DFT results

## AlPb2TaO6 [Pmm2], on the lattice of ScPb2TaO6
HSEsol results
calculated bandgap: 3.6 eV

## SrMnZnSb<sub>2</sub> [Pnma, No. 62]
DFT (PBE) results
formation energy per atom: -0.4 eV/atom